DFT results

At the r2SCAN meta-GGA level, Mg3Ni2Sn2 (R-3m) shows an interband ε_2 at 3 eV of 15 and an interband ε_2 at 5 eV of 7.0.

According to r2SCAN meta-GGA, Mg2IrCu (P4/mmm) has an interband ε_2 at 3 eV of 11 and an interband ε_2 at 5 eV of 5.5.